Computed values

zinc blende GaAs, (Sn_Ga + Hᵢ) complex, charge +1, spin 1/2, about C3v symmetry, nucleus: As with 3 Ga at 2.47 Å and 1 Sn at 2.60 Å, 2.6 Å from the atom with the most spin, mean of 3 alike
functional: HSE06 hybrid DFT
remark: this charge is never the stable one
arsenic-75 quadrupolar coupling constant CQ: 66.1 MHz
asymmetry parameter η: 0.04
integrated spin magnetization in the atom's Voronoi volume: 0.073 electrons
net s-electron spin within the atom's projector augmented-wave sphere: 0.002 electrons
p-orbital spin population in the atom's PAW sphere: 0.037 electrons
integrated d spin density inside the atomic PAW sphere: 0.001 electrons